| formula | case | theory | remark | thermochemical reaction threshold ΔE(0 K) [eV] |
|---|---|---|---|---|
| gas-phase dissociative ionization e⁻ + SnPhCl3 → SnPhCl2⁺ + Cl + 2 e⁻ | - | r2SCAN-D4//ωB97X-D3(BJ) | not checked against measurements | 11.13 |
| the gas-phase dissociative electron attachment e⁻ + As(SiH3)3 → As(SiH3)2 + SiH3⁻ | - | B2GP-PLYP-D3(BJ)//ωB97X-D3(BJ) | not checked against measurements | 1.64 |
| the gas-phase ion-pair formation e⁻ + WHCl5 → WHCl4⁺ + Cl⁻ + e⁻ | - | r2SCAN-D4//ωB97X-D3(BJ) | not checked against measurements | 6.81 |
| gas-phase dissociative ionization e⁻ + Me-amd → CH3NCNCH3 + CH3⁺ + 2 e⁻ | parent molecule: the neutral radical of the N,N'-dimethylacetamidinato ligand | B2GP-PLYP-D3(BJ)//ωB97X-D3(BJ) | not checked against measurements | 10.65 |
| gas-phase dissociative ionization e⁻ + SiMe2(SMe) → SiMe2 + SMe⁺ + 2 e⁻ | - | r2SCAN-D4//ωB97X-D3(BJ) | not checked against measurements | 12.01 |
| the gas-phase dissociative electron attachment e⁻ + AlH(AsH3) → AlH⁻ + AsH3 | - | ωB97M-V//ωB97X-D3(BJ) | not checked against measurements; the neutral has a lower form | 0.09 |
| gas-phase dissociative electron attachment e⁻ + CrCp → Cr + Cp⁻ | - | CCSD(T)//ωB97X-D3(BJ) | not checked against measurements | 0.82 |
| gas-phase dissociative ionization e⁻ + SiMe3(OPh) → SiMe2(OPh)⁺ + CH3 + 2 e⁻ | - | PBE0-D3(BJ)//ωB97X-D3(BJ) | not checked against measurements | 9.94 |